r2SCAN-D4//ωB97X-D3(BJ) gives the gas-phase ion-pair formation e⁻ + Zr(MeCp)2 → Zr(MeCp)⁺ + MeCp⁻ + e⁻ (remark: not checked against measurements) a 0 K thermochemical threshold energy of 8.37 eV.
CCSD(T)//ωB97X-D3(BJ) gives dissociative ionization of gas-phase GeCl<sub>2</sub>Br by electron impact to give GeClBr⁺ + Cl + 2e⁻ (remark: not checked against measurements) a 0 K thermochemical threshold energy of 11.83 eV.
PBE0-D3(BJ)//ωB97X-D3(BJ) predicts that dissociative ionization of gas-phase IrHCl<sub>2</sub> by electron impact to give IrHCl⁺ + Cl + 2e⁻ (remark: not checked against measurements) has a 0 K thermochemical threshold energy of 12.83 eV.
ωB97M-V//ωB97X-D3(BJ) gives the Au⁺ + C<sub>2</sub>H<sub>4</sub> + 2e⁻ product channel in the electron ionization of gas-phase Au(C<sub>2</sub>H<sub>4</sub>) (remark: not checked against measurements) a 0 K thermochemical threshold energy of 9.36 eV.
PBE0-D3(BJ)//ωB97X-D3(BJ) gives the gas-phase ion-pair formation e⁻ + SnO(OH) → SnO⁺ + OH⁻ + e⁻ (remark: not checked against measurements) a 0 K thermochemical threshold energy of 9.84 eV.
B2GP-PLYP-D3(BJ)//ωB97X-D3(BJ) predicts that the gas-phase dissociative electron attachment e⁻ + GaCl2(OMe) → GaCl(OMe)⁻ + Cl (remark: not checked against measurements) has a 0 K thermochemical threshold energy of 1.55 eV.
ωB97M-V//ωB97X-D3(BJ) gives the gas-phase electron-impact dissociative ionization IrFCl<sub>2</sub> + e⁻ → Cl⁺ + IrFCl + 2e⁻ (remark: not checked against measurements) a 0 K thermochemical threshold energy of 15.41 eV.
CCSD(T)//ωB97X-D3(BJ) gives dissociative ionization of gas-phase WHF by electron impact to give WH⁺ + F + 2e⁻ (remark: not checked against measurements) a 0 K thermochemical threshold energy of 13.57 eV.